formula & space group & method & net moment [μB/atom] \\
\hline
K4BaBi2 & R3m, No. 160 & r²SCAN & 0.0 \\
SrCaInN & Pmmn, No. 59 & r2SCAN+rVV10 & 0.0 \\
half-Heusler LiZnSb & - & HSE06 & 0.0 \\
Ta2SiCS4 & P-3m1, No. 164 & r2SCAN+rVV10 & 0.0 \\
YCuSn & P63mc, No. 186 & r²SCAN & 0.0 \\
Cs2BiReO6 & R3, No. 146 & r²SCAN & 0.0 \\
Li2Rh3Bi3 & P63/mcm & PBE & 0.0 \\
RbKPb2O3 & R32, No. 155 & HSE06 & 0.0 \\
PdPb & Pm-3m, No. 221 & PBEsol & 0.0 \\
CdGa2SiAs4 & I-42m, No. 121 & HSE06 & 0.0 \\
ZnSiAs2 & P-42c, No. 112 & HSE06 & 0.0 \\
La2Bi3Te3I9 & P31m, No. 157 & HSE06+D3 & 0.0 \\
Sr2BiInO6 & R-3, No. 148 & rev-vdW-DF2 & 0.0 \\
Al2W2TeO12 & Cmm2, No. 35 & r²SCAN & 0.0 \\
AgRhGeO4 & Pnma, No. 62 & r²SCAN & 0.0 \\
LiThCd2 & Fm-3m, No. 225 & PBEsol & 0.0 \\
Na6Nb3SbO4(PO4)6 & P1, No. 1 & BEEF-vdW & 0.0 \\
NbHS2 & P63/mmc & rev-vdW-DF2 & 0.0 \\
Mg2InB3 & R-3m, No. 166 & r²SCAN & 0.0 \\
NaLi2Sn2 & P4/mbm, No. 127 & r²SCAN & 0.0 \\
NaCdAs & Pnma, No. 62 & PBE & 0.0 \\
TiSi11N16 & P-4, No. 81 & r²SCAN & 0.0 \\
MoIrB & P-62m & PBE & 0.0 \\
LiRaCl3 & I4/mcm, No. 140 & r²SCAN & 0.0 \\